Formula; Functional; Remark; Distance to the nearest Cu atom (at its lowest site) [Å]; Height above the clean surface's outermost atom (at its lowest site) [Å]; Bader charge (at its lowest site) [e]; Magnitude of its Hirshfeld spin moment (at its lowest site) [μB]
isolated W adatom on Cu(100) with 25% Sn in the top layer; r²SCAN+rVV10; "the adatom is metastable, as it's lower once it enters or rearranges the surface; the added element's arrangement is assumed"; 2.47; 1.34; 0.23; 3.39